Simulation summary

When a Ge dangling bond (backed by two Si and one Ge) with added NH2 near the interface of SiO2 on relaxed Si0.25Ge0.75(001) (1.4 Å into the Si0.25Ge0.75 from interface 1) is calculated with HSE (remark: one site in one model; shallow levels aren't counted; a lower structure may be missing; the passivant also bonds to other atoms; its depth differs with its charge), the stable charge state across the Si0.25Ge0.75 band gap is 0.00 e.